Calculated properties

formula, space group, case, functional, result
Sr₆Pt₂Pd(112̄0) surface, P3̄1m, 11.0 Å thick film, DFT (LDA), electronic density of states near the Fermi level (within about 0.2 eV) 0.552 states/eV per atom
SrCa₂Zn₂Si₂, R3̄m, -, DFT (r2SCAN), heat of formation -0.4 eV atom⁻¹
TaW₇, P4̄m2, -, DFT (r2SCAN), heat of formation 0.1 eV atom⁻¹
YSeO₃F(010) surface, P2₁/m, 7.0 Å thick film, CHGNet 0.3.0 (machine-learned potential), surface energy 0.3 J m-2
Y₂Rh₃Cu, R3̄m, "nickel dopant on a copper site (NiCu), 1/4 substitution", DFT (r2SCAN), substitution energy E_sub -0.2 eV
Hf₄NiSi, I422, "neutral silicon-site vacancy (VSi), 24 atoms per supercell, pure elements as reference", DFT (r2SCAN), ΔEf 3.6 eV
Cu₁₁Sb₃, Pm, -, vdW-DF2, electronic density of states near the Fermi level (within about 0.4 eV) 0.240 states/eV per atom
Zr₃RuO, -, "(110) surface slab, roughly 9 angstroms thick, using the ordered phase's crystallographic axes", DFT (r2SCAN), workfunction 3.3 eV